Simulation summary

| crystal | system | method | remark | initial-state chemical shift of the In 1s binding energy from its mean in the defect-free film [eV] | initial-state chemical shift of the In 1s XPS binding energy from the same atom's defect-free value [eV] |
|---|---|---|---|---|---|
| amorphous InGaZnO4 quenched at 270 K/ps | In atom (bonded to 6 O; 3.67 Å from the defect) at an O vacancy (charge +2; the missing O was bonded to 1 In, 1 Ga and 2 Zn; nearest metals In at 2.4 Å, Zn at 2.4 Å, Ga at 2.6 Å, Zn at 3.0 Å and Zn at 3.2 Å) | r2SCAN | not checked against measurements; a learned potential made the glass; without the cell's charged background, about 0.2 eV higher per unit of positive charge; with the core hole its sign may differ | 0.04 | 0.15 |